DFT results

## clean (110) surface of tungsten, reaction Hf(OiPr)4 → Hf(OiPr)3* + OiPr* (Hf(OiPr)4 = tetraisopropoxohafnium) at a full inhibitor layer of acetylacetone (enol) (bound by Hacac → C5H7O2* + ½ H2; 2.7 per nm²), 1.48 nm² cell
rev-vdW-DF2//r²SCAN+rVV10 results
remark: not checked against measurements
ΔE_rxn (separated reactants → adsorbed products): 1.28 eV

## non-crystalline SiO2 with 4.1 surface OH groups per square nanometer, reaction O-[C3H9Si]* + HfCp(NMe2)3 → O-Hf(C5H5)(NMe2)2* + [C3H9Si]NMe2 (HfCp(NMe2)3 = (cyclopentadienyl)tris(dimethylamido)hafnium) at a full inhibitor layer of (dimethylamino)trimethylsilane (bound by SiMe3(NMe2) + H* → SiC3H9* + C2H7N; 2.8 per nm²), 1.45 nm² cell
rev-vdW-DF2//r²SCAN+rVV10 results
remark: not checked against measurements; one patch of a glass that a learned potential made; the slab has a lower form
ΔE_rxn (separated reactants → adsorbed products): -0.04 eV
reaction energy between isolated reactants and isolated products: -0.12 eV

## cyclo[C(CH2)CCCCHCH]* + * → cyclo[C(CH)CCCCHCH]* + H* over Ru(10-15)
r²SCAN+rVV10//rev-vdW-DF2 results
remark: not checked against measurements
ΔEr (each adsorbed species calculated separately): 0.04 eV

## non-crystalline Al2O3 with 7.2 surface OH groups per square nanometer, reaction O-H* + MoO2Cl2 → O-MoO2Cl* + HCl at a full inhibitor layer of aniline (bound by aniline + OH* → C6H6N* + H2O; 4.5 per nm²), 1.11 nm² cell
HSE06-D3(BJ)//r²SCAN+rVV10 results
remark: not checked against measurements; one patch of a glass that a learned potential made; the slab has a lower form
reaction energy between isolated reactants and isolated products: 0.72 eV

## AlH(CH3)2* + TiBr4* -> AlH(CH3)2Br* + TiBr3* on Al-terminated Al3Ti (110)
r²SCAN+rVV10//rev-vdW-DF2 results
remark: this method puts whole depositions too far uphill; may include the slab's own magnetism; the program warned about an electronic state
ΔEr (each adsorbed species calculated separately): 0.08 eV

## elementary step CH3NH2* → CH3* + NH2* on Si-terminated RhSi(011) in the MnP structure (b < a < c setting)
RPBE//rev-vdW-DF2 results
remark: not checked against measurements
ΔEr (each adsorbed species calculated separately): -0.78 eV

## clean silicon (001) 2×1 surface under an equibiaxial in-plane strain of −1.5%, reaction Pb (adatom) + Si (top layer) → Pb (top layer) + Si (adatom) (an adatom's exchange into the top layer), 2.29 nm² cell
rev-vdW-DF2//r²SCAN+rVV10 results
remark: not checked against measurements
reaction energy, E(products) − E(reactants): 0.38 eV

## decomposition of adsorbed cyclo[C(CH2CH3)(SiCl3)CHCHCHCH] to surface-bound ethylcyclopentadienyl and SiCl3 on the ruthenium/silicon-terminated (110) face of CsCl-structured RuSi
RPBE//rev-vdW-DF2 results
remark: not checked against measurements
ΔEr (each adsorbed species calculated separately): -1.14 eV

## amorphous SiCN:H with a hydrogen content of 39 at.% (simulation cell Si36N22C28H54), reaction Si-N + HBr → Si-Br + H-N of one molecule with one Si-N bond, at one 1.77 Å bond picked as typical, with the attacked Si bonded to 3 N and 1 C, and the leaving N to 3 Si at angles of 118° and 122° to the bond
PBE0-D3(BJ) on r²SCAN+rVV10 geometries results
remark: the same calculation in r2SCAN+rVV10 missed its lab check on reaction energies; the glass is a bond-switching model
ΔEr with respect to the isolated gas molecule and the empty glass host (exothermic if < 0): -0.84 eV

## elementary step Ta(NH3)I5* → Ta(NH2)I5* + H* on the N-terminated (10-11) surface of ε-phase TaN
rev-vdW-DF2 results
remark: this method puts whole depositions too far uphill
ΔEr (each adsorbed species calculated separately): -1.02 eV

## the reaction RhO* → Rh* + O* on Rh(211)
r²SCAN+rVV10//rev-vdW-DF2 results
remark: this method puts whole depositions too far uphill; the slab's lower magnetic state isn't used
ΔEr (each adsorbed species calculated separately): 0.21 eV

## the reaction Al(N(CH3)2)3* + Ni(tmeda)Cl2* → Al(N(CH3)2)3Cl* + Ni(tmeda)Cl* on Al/Ni-terminated NiAl(110), tmeda: tetramethylethylenediamine
RPBE//rev-vdW-DF2 results
remark: this method puts whole depositions too far uphill
ΔEr (each adsorbed species calculated separately): -0.24 eV

## conversion of adsorbed AlI3 and adsorbed CoCl2 into adsorbed AlClI3 and adsorbed CoCl on Al/Co-terminated CoAl(110)
r²SCAN+rVV10//rev-vdW-DF2 results
remark: this method puts whole depositions too far uphill; an adsorbate has partly split; the energy of spin polarization is rev-vdW-DF2's; the program warned about an electronic state; the slab's lower magnetic state isn't used
ΔEr (each adsorbed species calculated separately): 0.73 eV

## amorphous SiN:H network in which H makes up 20% of the atoms (Si44N62H26 cell), reaction Si-H + NH3 → Si-NH2 + H2 of one molecule with one Si-H bond, mean over 3 typical bonds
PBE0-D3(BJ) on r²SCAN+rVV10 geometries results
remark: the same calculation in r2SCAN+rVV10 missed its lab check on reaction energies; the glass is a bond-switching model; at some sites it includes a lasting rearrangement of the glass
ΔEr (free gas + empty glass → reacted glass + free gaseous byproduct, < 0 if favorable): -0.38 eV

## Si(110), with one F on each top Si atom, etch step (*Si)SiF3 + *Si-F → *Si-*Si + SiF4(g) (SiF4 leaving, with a neighbour's F; once the site has reacted with 2 F2), 1.25 nm² cell
HSE06-D3(BJ)//r²SCAN+rVV10 with a ωB97M-V cluster correction results
remark: not checked against measurements; may include the relief of strain in an etched pit
reaction energy (to the adsorbed products, before desorption): -1.05 eV

## bare TiN(100), reaction [C2H6N]* + Ru(C6H6)(chd) → [C2H6N]Ru(C6H6)* + chd (Ru(C6H6)(chd) = (benzene)(1,3-cyclohexadiene)ruthenium) at a full inhibitor layer of bis(dimethylamino)dimethylsilane (bound by SiMe2(NMe2)2 → SiC4H12N* + C2H6N*; 1.1 per nm²), 1.78 nm² cell
r²SCAN+rVV10 results
remark: not checked against measurements; a spectator ligand has slipped on or left its metal
reaction energy between isolated reactants and isolated products: 0.35 eV

## AlN(10-10), with one NH2 on each top Al and one H on each top N, reaction N-H* + TiCl4 → N-TiCl3* + HCl (first ligand exchange), 0.93 nm² cell
r²SCAN+rVV10 results
remark: not checked against measurements; other bonds change too
energy of the separated products relative to the separated reactants: -0.58 eV
reaction energy to the adsorbed product state, referenced to the separated reactants, before desorption: -2.23 eV
energy cost of desorbing the gaseous product from the surface: 1.65 eV

## the reaction Cu(C2H5)* → Cu* + C2H5* on Al-terminated θ-CuAl2(001)
RPBE//rev-vdW-DF2 results
remark: this method puts whole depositions too far uphill; the surface itself rearranges
ΔEr (each adsorbed species calculated separately): -0.01 eV

## H-transfer step from adsorbed CH2CHCH2O to the Cu(111) surface, CH2CHCH2O* → CH2CHCHO* + H*
r²SCAN+rVV10//rev-vdW-DF2 results
remark: not checked against measurements
ΔEr (each adsorbed species calculated separately): 0.06 eV

## SiFI* dissociation to SiI* + F* over the hexagonal MoSi2(10-11) surface with Si termination
optB88-vdW//rev-vdW-DF2 results
remark: not checked against measurements; the surface itself rearranges
ΔEr (each adsorbed species calculated separately): -0.02 eV

## amorphous Ta2O5 with 4.7 OH per nm², reaction O-[C5H13O2Si]* + Hf(NMe2)4 → O-Hf(NMe2)3* + [C5H13O2Si]NMe2 (Hf(NMe2)4 = tetrakis(dimethylamido)hafnium) at a full inhibitor layer of trimethoxy(propyl)silane (bound by Si(nPr)(OMe)3 + H* → SiC5H13O2* + CH4O; 1.6 per nm²), less one molecule per cell,, 1.27 nm² cell
optB88-vdW//r²SCAN+rVV10 results
remark: not checked against measurements; one patch of a glass that a learned potential made; other bonds change too; the slab has a lower form
ΔE_rxn (separated reactants → adsorbed products): -0.15 eV
reaction energy between isolated reactants and isolated products: -1.38 eV

## clean (111) surface of platinum, reaction Ru(tmm)(CO)3 → Ru(tmm)(CO)2* + CO* (Ru(tmm)(CO)3 = tricarbonyl(trimethylenemethane)ruthenium) at a full inhibitor layer of butanethiol (bound by BuSH → C4H9S* + ½ H2; 5.4 per nm²), less one molecule per cell,, 1.67 nm² cell
r²SCAN+rVV10 results
remark: not checked against measurements
ΔE_rxn (separated reactants → adsorbed products): -0.21 eV

## decomposition of surface-bound Ti(CH3)Cl3 to surface-bound TiCl3 and CH3 on silicon-terminated C54-TiSi2(111)
RPBE//rev-vdW-DF2 results
remark: this method puts whole depositions too far uphill
ΔEr (each adsorbed species calculated separately): -0.34 eV

## H-transfer step from adsorbed CH3O to the Mo(321) surface, CH3O* → HCHO* + H*
optB88-vdW//rev-vdW-DF2 results
remark: not checked against measurements
ΔEr (each adsorbed species calculated separately): -0.03 eV

## the reaction CH2CCH2* → CH2CCH* + H* on Al/Ir-terminated IrAl(110)
r²SCAN+rVV10//rev-vdW-DF2 results
remark: not checked against measurements
ΔEr (each adsorbed species calculated separately): -0.95 eV

## amorphous HfO2 with 6.7 OH per nm², reaction [CH3O3S]* + Hf(NMe2)4 → NMe2* + [CH3O3S]Hf(NMe2)3* (Hf(NMe2)4 = tetrakis(dimethylamido)hafnium) at a full inhibitor layer of methanesulfonic acid (bound by MeSO3H + OH* → CH3SO3* + H2O; 4.2 per nm²), 1.19 nm² cell
HSE06-D3(BJ)//r²SCAN+rVV10 results
remark: not checked against measurements; in the adsorbed product the ligand only bridges to the surface; one patch of a glass that a learned potential made
ΔE_rxn (separated reactants → adsorbed products): 0.66 eV

## splitting of chemisorbed SiCl3I into adsorbed SiCl2I and a chlorine adatom on Si-terminated CoSi2(111)
RPBE//rev-vdW-DF2 results
remark: not checked against measurements
ΔEr (each adsorbed species calculated separately): -0.40 eV

## N-transfer step from adsorbed NHN to the Ir(211) surface, NHN* → NH* + N*
RPBE//rev-vdW-DF2 results
remark: not checked against measurements
ΔEr (each adsorbed species calculated separately): -1.03 eV

## amorphous Si3N4 with 4.3 NH2 and 4.3 NH per nm², reaction RuCpEt(CO)2 → Ru(C5H5)Et(CO)* + CO (RuCpEt(CO)2 = dicarbonyl(cyclopentadienyl)(ethyl)ruthenium) at a full inhibitor layer of acetic acid (bound by AcOH + NH2* → C2H3O2* + NH3; 4.3 per nm²), less one molecule per cell,, 1.16 nm² cell
optB88-vdW//r²SCAN+rVV10 results
remark: not checked against measurements; its edge-sharing tetrahedra may be unusually reactive; one patch of a glass that a learned potential made; the separated products may be too high; the slab has a lower form
reaction energy between isolated reactants and isolated products: 1.03 eV

## CH3OH(ads) → CH3O(ads) + H(ads) on Ni-terminated δ-Ni2Si(100) (axes b < a < c)
RPBE//rev-vdW-DF2 results
remark: not checked against measurements
ΔEr (each adsorbed species calculated separately): -0.08 eV

## the reaction CH2C(NH2)NH2* → CH2C(NH)NH2* + H* on Ni/Si-terminated NiSi(111)
optB88-vdW//rev-vdW-DF2 results
remark: not checked against measurements
ΔEr (each adsorbed species calculated separately): -0.57 eV

## H/Si(110) surface, H-covered everywhere but the reaction site, reaction SnH3* → SnH* + H2(g) (elimination from an adsorbed fragment; the group's H leaves with one of its own H atoms) at two bonded surface atoms (Ge-SnH3 and Ge-H), 1.25 nm² cell
r²SCAN+rVV10 results
remark: not checked against measurements; the surface rearranged as it relaxed
reaction energy ΔEr to the isolated products: 0.56 eV
ΔE_rxn (adsorbed products, before desorption): 0.51 eV
energy cost of desorbing the gaseous product from the surface: 0.05 eV